crystal & space group & case & functional & remark & E_form [eV] \\
\hline
IrNi3La2Ge4 & P4mm & neutral Ni vacancy (VNi) (4-fold site), 30-atom supercell, elemental reference states & DFT-HSE06 & doubtful: it includes the strain energy of another functional's geometry & 0.97 \\
SnFeRuZr & F-43m & neutral antisite Fe on the Sn sublattice (FeSn), 32-atom supercell, elemental reference states & DFT-r2SCAN & doubtful: the cells may be in different spin or electronic states, so their differences needn't come from the stated change & 0.71 \\